Calculations on a surface Zr atom (bonded to 6 O, and to N of the adsorbate; 1.5 Å below the adsorbate-free surface's top heavy atom) beside the adsorbed product of the step O-Zr(NMe2)3* + H2O → O-Zr(NMe2)2(OH)* + HNMe2 (earlier: Zr(NMe2)4 binds at O-H and loses NMe2 as HNMe2) on hydroxylated monoclinic ZrO2(-111) surface (4.5 bridging OH/nm²) (coverage 0.75 per nm²) with HSE06 ΔSCF on r²SCAN+rVV10 geometries (remark: its lab check passed, but had no case like this; its calibration, in a metal, may not carry over; the product may have lower forms; less sure for a transition metal in a compound) yield a core-level Zr 3d5/2 binding energy (from the vacuum level of the adsorbate-free surface, calibrated to one measured line) of 186.05 eV.